Simulation summary

harmonic transition-state theory on optB88-vdW//rev-vdW-DF2 run on Al(CH3)ClI(ads) → Al(CH3)Cl(ads) + I(ads) on Al/Cu-terminated η2-CuAl(001) in the b < c < a axis setting (remark: the same calculation in rev-vdW-DF2 missed its lab check on barriers) finished: log10 of the forward rate constant in s⁻¹ (200 °C) = 8.4, log10 of the forward rate constant in s⁻¹ (300 °C) = 9.2, log10 of the forward rate constant in s⁻¹ (400 °C) = 9.7, log10 of the backward rate constant in s⁻¹ (300 °C, per site at unit coverages) = 8.8, log10 of the reaction probability per collision from the gas (300 °C) = 0.0
harmonic transition-state theory on rev-vdW-DF2 run on reaction Al(N(CH3)2)3* → Al(N(CH3)2)2* + N(CH3)2* on Al-terminated RuAl(100) precovered with 1.9 Me-amd per nm², 1.61 nm² cell, Me-amd: N,N'-dimethylacetamidinate (remark: this method missed its lab check on clean surfaces' barriers; may be too fast, as any rise to the separated fragments isn't counted) finished: log10 of the forward rate constant in s⁻¹ (200 °C) = 4.5, log10 of the forward rate constant in s⁻¹ (300 °C) = 6.0, log10 of the forward rate constant in s⁻¹ (400 °C) = 7.1, log10 of the reaction probability per collision from the gas (300 °C, if the layer doesn't block it) = 0.0
harmonic transition-state theory on optB88-vdW//rev-vdW-DF2 run on reaction Ir(Me-amd)(CO)2* → Ir(CO)2* + Me-amd* on Ir(111) precovered with 6.2 CH3 per nm², 1.61 nm² cell, Me-amd: N,N'-dimethylacetamidinate (remark: the same calculation in rev-vdW-DF2 missed its lab check on clean surfaces' barriers; a lower path may have been missed; the saddle is mainly another motion than the bond's breaking; may be too fast, as any rise to the separated fragments isn't counted) finished: log10 of the forward rate constant in s⁻¹ (200 °C) = -2.9, log10 of the forward rate constant in s⁻¹ (300 °C) = -0.4, log10 of the forward rate constant in s⁻¹ (400 °C) = 1.4, log10 of the reaction probability per collision from the gas (300 °C, if the layer doesn't block it) = -6.2
harmonic transition-state theory on rev-vdW-DF2 run on W(110) surface reaction step WCl5(s) + AlH3(s) → AlH3Cl(s) + WCl4(s), with (s) denoting an adsorbed surface species (remark: this method missed its lab check on barriers; close to its periodic image, so may depend on the cell's size; only an estimate, as no saddle converged) finished: log10 of the forward rate constant in s⁻¹ (200 °C, per site at unit coverages) = 11.0, log10 of the forward rate constant in s⁻¹ (300 °C, per site at unit coverages) = 11.1, log10 of the forward rate constant in s⁻¹ (400 °C, per site at unit coverages) = 11.3, log10 of the backward rate constant in s⁻¹ (300 °C, per site at unit coverages) = 4.1
harmonic transition-state theory on optB88-vdW//rev-vdW-DF2 run on reaction BH3* → BH2* + H* on Rh(111) precovered with 1.3 hfac per nm², 1.57 nm² cell, hfac: hexafluoroacetylacetonate (remark: the same calculation in rev-vdW-DF2 missed its lab check on clean surfaces' barriers) finished: log10 of the forward rate constant in s⁻¹ (200 °C) = 12.9, log10 of the forward rate constant in s⁻¹ (300 °C) = 13.0, log10 of the forward rate constant in s⁻¹ (400 °C) = 13.1, log10 of the backward rate constant in s⁻¹ (300 °C, per site at unit coverages) = 11.7
harmonic transition-state theory on optB88-vdW//rev-vdW-DF2 run on the reaction Ta(CH3)3Cl2* → Ta(CH3)3Cl* + Cl* on Al-terminated Al3Ta(110) precovered with 7.2 CH3 per nm², 1.4 nm² cell (remark: the same calculation in rev-vdW-DF2 missed its lab check on clean surfaces' barriers; the layer has a lower arrangement that the search missed; only an estimate, as no saddle converged; may be too fast, as any rise to the separated fragments isn't counted) finished: log10 of the forward rate constant in s⁻¹ (200 °C) = -6.0, log10 of the forward rate constant in s⁻¹ (300 °C) = -2.9, log10 of the forward rate constant in s⁻¹ (400 °C) = -0.7, log10 of the reaction probability per collision from the gas (300 °C, if the layer doesn't block it) = -16.2
harmonic transition-state theory on r2SCAN+rVV10//rev-vdW-DF2 run on the reaction SiF2I* → SiFI* + F* on Mo/Si-terminated tetragonal MoSi2(110) (remark: the same calculation in rev-vdW-DF2 missed its lab check on barriers) finished: log10 of the forward rate constant in s⁻¹ (200 °C) = 1.5, log10 of the forward rate constant in s⁻¹ (300 °C) = 3.4, log10 of the forward rate constant in s⁻¹ (400 °C) = 4.8, log10 of the backward rate constant in s⁻¹ (300 °C, per site at unit coverages) = 11.7
harmonic transition-state theory on optB88-vdW//rev-vdW-DF2 run on the reaction CO* → C* + O* on Si-terminated tetragonal WSi2(112) precovered with 14.5 Si per nm², 1.24 nm² cell (remark: the same calculation in rev-vdW-DF2 missed its lab check on clean surfaces' barriers; the surface itself rearranges; the search may have missed a lower arrangement of the layer) finished: log10 of the forward rate constant in s⁻¹ (200 °C) = 10.5, log10 of the forward rate constant in s⁻¹ (300 °C) = 11.0, log10 of the forward rate constant in s⁻¹ (400 °C) = 11.3, log10 of the reaction probability per collision from the gas (300 °C) = 0.0